First-principles data

Formula & Symmetry & System & Theory & Remark & Result \\
\hline
Y-substituted wurtzite Al0.83Sc0.17N (8.33% cation-site substitution) & - & stress-free, Al36Sc8Y4N48 SQS supercell, one configuration, monodomain & DFT-LDA & the same calculation in r2SCAN+rVV10 missed its lab check & piezoelectric constant d33 18.0 pm/V; piezoelectric constant d31 -6.9 pm/V; piezoelectric constant d15 -3.6 pm/V; piezoelectric constant d33,f of a clamped film (along c) 10.23 pm/V \\
NiSi & Pnma & free-standing 1.28 nm diameter [010] nanowire, 36 atoms per repeat, as Ni18Si18 & r²SCAN & - & share of the bulk's bonds lost in the ideal cut (bonds of up to 2.72 Å) 19 %; share of undercoordinated atoms in the ideal cut 53 % \\
the bcc W(110) / about 10 Å of melt-quenched W2C / bcc W(110) junction & - & the lowest in energy of 3 small samples, listed from the bottom up, close-packed rows parallel & PBEsol + Landauer transport & the same calculation in r2SCAN missed its lab check on sharp joins of pure metals; a learned potential made the glass; the film has reacted with the leads & specific resistance 2.85 fΩ m²; mean electron reflection probability 71.7 %; Landauer conductance per area 0.2518 ×10¹⁵ S/m² \\
Cl atom elimination from B(GeH3)Cl2 upon gas-phase electron capture to leave the B(GeH3)Cl⁻ anion & - & - & CCSD(T)//ωB97X-D3(BJ) & not checked against measurements; a ground state's spin is unsure & thermochemical threshold energy at 0 K 3.91 eV \\
monoclinic HfO2 & - & complex formed by a fluorine-on-oxygen substitution and a fluorine-on-oxygen substitution, charge -1, spin 1/2, on the O site with 3 Hf at a mean 2.08 Å and the O site with 3 Hf at a mean 2.08 Å, about C1 symmetry, nucleus: Hf with 6 O at 2.03 to 2.39 Å and 1 F at 2.33 Å, 3.56 Å from the atom with the most spin & DD-PBE0 on HSE06 geometries & hardly checked against measurements for such a metal; the orbital term is left out, and may be large; the isotropic part lacks core polarization & isotropic ¹⁷⁷Hf hyperfine coupling a -33.0 MHz; axial ¹⁷⁷Hf hyperfine coupling b (A∥ = a + 2b) -1.36 MHz \\
amorphous multicomponent oxide with In, Ga and Zn cations in a mole ratio of 1:1:2 & - & O atom (neighbours Ga at 1.88 Å (which has 4 O), Zn at 2.06 Å (4 O), In at 2.11 Å (5 O); 2.51 Å from the defect) at an O vacancy holding two H (charge +1; as two H on metals; the missing O was bonded to 1 Ga and 2 Zn; nearest metals Ga at 1.9 Å, Zn at 2.0 Å, Zn at 2.2 Å, Zn at 3.2 Å and Ga at 3.3 Å) & r²SCAN & a learned potential made the glass; the structure isn't a minimum in HSE06; this form is never the stable one in HSE06 & net s spin on the atom (in its PAW sphere) 0.002 electrons; net p spin on the atom (in its PAW sphere) 0.072 electrons \\
ionizing electron–GeH3(NCO) collision producing GeH3 + NCO⁺ + 2e in the gas phase & - & - & CCSD(T)//ωB97X-D3(BJ) & not checked against measurements & thermochemical threshold energy at 0 K 15.88 eV \\
a free-standing (001) film of 6 cation layers cut from anatase (I41/amd) TiO2 & - & 2×2 cell, with 1 H2O taken up on each face per 57 Å² cell & one-shot HSE06 on r²SCAN+rVV10 orbitals and geometries & not checked against measurements; sensitive to the arrangement of H; the k-mesh can miss a band edge & ionisation energy (mean of both faces) 7.68 eV \\
otherwise bare Al0.25Ga0.75N(10-10) & - & reaction CH3* + H* → CH4(g) (recombinative desorption) at two bonded surface atoms (Ga-CH3 and N-H), 1.29 nm² slab cell & RPBE//r²SCAN+rVV10 & r2SCAN+rVV10 missed its lab check on barriers; one random arrangement of the alloy & activation barrier 2.37 eV; reverse barrier (from the adsorbed products) 1.12 eV \\
Cd-doped InP (F-43m, 7.3×10²⁰ cm⁻³, 3.7% of In sites substituted) & - & ordered neutral dopants, r2SCAN+rVV10 lattice parameters of the pristine host, spin-orbit coupling neglected & r²SCAN & not checked against measurements & band velocity relative to the undoped band's (corrected for the array's band folding, at the Fermi surface) 0.98; spectral weight kept by the unfolded band (at the Fermi surface) 92 %; share of the band on Cd (at the Fermi surface) 3.4 %; share of the band on the replaced atom before doping (at the Fermi surface) 1.0 % \\
Si(100)-2×1 with both atoms of every dimer capped by a single H & - & reaction Si-H* + AlMe2(OiPr) → Si-AlMe(OiPr)* + CH4 (ligand exchange on a hydrogen-ended surface), 1.18 nm² slab cell & HSE06-D3(BJ)//r²SCAN+rVV10 & not checked against measurements & activation barrier (from the adsorbed state) 1.13 eV; transition-state energy (relative to the separated reactants) 0.46 eV; reverse barrier (from the adsorbed products) 1.65 eV; overall barrier (largest rise from any state to a later one, desorption included) 1.13 eV \\
Rh(211) with adsorbed CH2 & - & - & rev-vdW-DF2 & - & shortest bond from adsorbate C to surface Rh 2.01 Å; C-H bond length within the adsorbate 1.10 Å \\